First-principles data

## LiSm2MnS5 (Cmc21)
DFT-r2SCAN results
non-4f contribution to the total magnetic moment: 0.00 μB per formula unit

## CaSmCuO$_3$Cl (P4/nmm, No. 129)
DFT-r2SCAN results
non-4f contribution to the total magnetic moment: 0.00 μB per formula unit

## Tb$_2$Co$_2$Al (Immm, No. 71)
DFT-r2SCAN results
non-4f contribution to the total magnetic moment: 0.00 μB per formula unit

## Rb4Pr3NpS8 (R-3m)
r²SCAN+rVV10 results
non-4f contribution to the total magnetic moment: 4 μB per formula unit
magnetic polarization J with 4f moments omitted: 0.099 T

## ErW(CN)$_8$·4H$_2$O (P4/nmm, No. 129)
r²SCAN+rVV10 results
non-4f contribution to the total magnetic moment: 0.00 μB per formula unit

## double perovskite Sm$_2$CoMnO$_6$
r²SCAN+U results
non-4f contribution to the total magnetic moment: 6 μB per formula unit
magnetic polarization J with 4f moments omitted: 0.62 T

## Tb$_2$Mn$_{12}$P$_7$ (P-6, No. 174)
DFT-r2SCAN results
non-4f contribution to the total magnetic moment: 0.00 μB per formula unit

## Cu3SmBa2O6 (P4/mmm, #123)
r²SCAN+U results
non-4f contribution to the total magnetic moment: 0.00 μB per formula unit

## Ca$_2$HoUO$_6$ (R3, No. 146)
r²SCAN+U results
non-4f contribution to the total magnetic moment: 1 μB per formula unit
magnetic polarization J with 4f moments omitted: 0.080 T

## Ba2DyCu3O7 (Dy-123) (Pmmm)
DFT-r2SCAN results
non-4f contribution to the total magnetic moment: 0.00 μB per formula unit

## skutterudite PrFe$_4$Sb$_{12}$
DFT-r2SCAN results
non-4f contribution to the total magnetic moment: 0.00 μB per formula unit

## C6H4CrErNO6 (P212121)
r²SCAN+rVV10 results
non-4f contribution to the total magnetic moment: 0.00 μB per formula unit

## CsDyMnBr$_6$ (P312, No. 149)
r²SCAN+U+rVV10 results
non-4f contribution to the total magnetic moment: 5 μB per formula unit
magnetic polarization J with 4f moments omitted: 0.17 T

## SrTb2Fe2O7 (P42/mnm)
r²SCAN+U results
non-4f contribution to the total magnetic moment: 0.00 μB per formula unit

## SmCdTl (P6$_3$/mmc, No. 194)
DFT-r2SCAN results
non-4f contribution to the total magnetic moment: 0.00 μB per formula unit

## Nd2CuGe2O8 (Cm)
r²SCAN+U results
non-4f contribution to the total magnetic moment: 0.00 μB per formula unit

## K$_3$Pm$_3$NpS$_8$ (R-3m, No. 166)
r²SCAN+rVV10 results
non-4f contribution to the total magnetic moment: 0.00 μB per formula unit

## DyFeGe$_2$ (P2$_1$/m, No. 11)
DFT-r2SCAN results
non-4f contribution to the total magnetic moment: 0.00 μB per formula unit

## SmUO$_4$ (R-3m, No. 166)
r²SCAN+U results
non-4f contribution to the total magnetic moment: 0.00 μB per formula unit

## PmAg$_2$PuO$_6$ (R-3, No. 148)
DFT-r2SCAN results
non-4f contribution to the total magnetic moment: 0.00 μB per formula unit

## Na$_2$TbPuTe$_4$ (P2/m, No. 10)
r²SCAN+rVV10 results
non-4f contribution to the total magnetic moment: 0.00 μB per formula unit

## Ba$_2$NdIrO$_6$ (Fm-3m, No. 225)
DFT-r2SCAN results
remark: 4f levels left out
non-4f contribution to the total magnetic moment: 2 μB per formula unit
magnetic polarization J with 4f moments omitted: 0.15 T
percentage spin polarisation at E$_F$ without 4f moments: -100

## SmFeC2 (Amm2)
DFT-r2SCAN results
non-4f contribution to the total magnetic moment: 0.00 μB per formula unit

## Cu3NdBa2O6 (P4/mmm, #123)
r²SCAN+U results
non-4f contribution to the total magnetic moment: 0.00 μB per formula unit